DFT results

VCu2 in P6/mmm | DFT-r2SCAN | largest spin moment within a sphere: 1.21 μB
SrPdAu in C2/m | DFT-r2SCAN | electrons per atom (filled shells, Pd 4d): 9.6 | band centre from the Fermi level (filled shells, Pd 4d): -2.19 eV | electrons per atom (filled shells, Au 5d): 9.8 | band centre from the Fermi level (filled shells, Au 5d): -4.33 eV
K2BiInBr6 in R3 | r2SCAN+rVV10 | nearest neighbours (Bi–Br): 2.87 Å | nearest neighbours (In–Br): 3.12 Å | nearest neighbours (K–Br): 3.25 Å
ScRh2Ga in Fm-3m | DFT-r2SCAN | reflectance (450 nm): 43 % | reflectance (550 nm): 48 % | reflectance (633 nm): 55 % | reflectance (650 nm): 55 %
RbK3Ag2Bi2 in Pm | r2SCAN+rVV10 | energy above hull: 1 meV/atom | cohesive energy: 2.27 eV/atom | density: 4.87 g/cm³ | formation energy with spin-orbit coupling: -0.381 eV/atom
Ca2SnS in R-3m | r2SCAN+rVV10 | formation energy: -1.5 eV per atom
C4H20B20Te4 in P-1 | r2SCAN+rVV10 | electrons per atom (filled shells, Te 5s): 1.8 | band centre from the valence band top (filled shells, Te 5s): -10.24 eV | electrons per atom (filled shells, Te 5p): 3.8 | band centre from the valence band top (filled shells, Te 5p): -1.98 eV
Mn(AsF6)2 in P-1 | r2SCAN+U+rVV10 | gap slope with pressure: -41.7 meV/GPa | computed gap slope with log volume: 1.01 eV | computed least direct gap slope with log volume: 0.99 eV | log moment slope with log volume: 0.00 | hydrostatic bulk modulus: 24.3 GPa
Sc8SiSe4S3 in R-3m | DFT-r2SCAN | electrons per atom (filled shells, S 3p): 4.8 | band centre from the Fermi level (filled shells, S 3p): -5.67 eV
Ni(NO3)2·2H2O in P2_1/c | r2SCAN+U+rVV10 | mean Bader charge (Ni): 1.42 e | mean Bader charge (N): 0.91 e | mean Bader charge (H): 0.63 e | mean Bader charge (O): -0.72 e
Ca3PCl3 perovskite | DFT-HSE06 | computed band gap: 2.8 eV
Sc6FeS2 in P-62m | DFT-r2SCAN | mean Bader charge (Sc): 1.16 e | mean Bader charge (Fe): -3.39 e | mean Bader charge (S): -1.78 e
Sr2Ir3ZnGe4 in P-4m2 | DFT-r2SCAN | bulk modulus: 116 GPa
BaNiPtGe2 in I-4m2 | DFT-r2SCAN | unscreened plasma energy of free electrons: 4.50 eV | least unscreened plasma energy over polarisations: 3.22 eV | lowest plasmon: 11.98 eV | plasmonic quality −ε1/ε2 at 633 nm: 0.49 | sunlight absorbed by an opaque piece: 45 % | daylight through a 10 nm film: 43 %
ZrTi2W in P4/mmm | DFT-r2SCAN | plasma frequency: 4.93 eV | rms Fermi velocity: 3.23 ×10⁵ m/s | resistivity times mean free path: 6.92 ×10⁻¹⁶ Ω m² | lowest plasma frequency: 3.97 eV | highest plasma frequency: 5.34 eV | resistivity times mean free path along best axis: 5.84 ×10⁻¹⁶ Ω m²
LiPd2Au5 in I4/mmm | DFT-r2SCAN | reflectance (450 nm): 54 % | reflectance (550 nm): 62 % | reflectance (633 nm): 66 % | reflectance (650 nm): 67 %